DFT results

* α-cristobalite SiO₂(101) slab with 4.9 single Si–OH groups per square nanometer of surface, reaction O-SiH2(NEt2)* + H2O → O-SiH(NEt2)(OH)* + H2 (co-reactant's ligand exchange; following O-H* + SiH2(NEt2)2 → O-SiH2(NEt2)* + HNEt2; the grafted Si is bonded to one O of the surface), cell area 1.63 nm²: transition-state theory on RPBE//r2SCAN+rVV10 (remark: r2SCAN+rVV10 missed its lab check on barriers; a higher saddle may lie on the way) log_10 k(300 °C) for barrier crossing by the adsorbed reactant (k in s⁻¹) -1.9, log_10 k(400 °C) for barrier crossing by the adsorbed reactant (k in s⁻¹) 0.1